{"formula": "Pb2BiTaO6", "sg": "C2/m", "case": "-2% biaxial strain in the (100) plane", "xc": "DFT (PBEsol)", "V/N [Å³ per atom]": 15}
{"formula": "VTaSi6C8", "sg": "Pm", "xc": "TM", "net magnetization [μB/atom]": 0.1}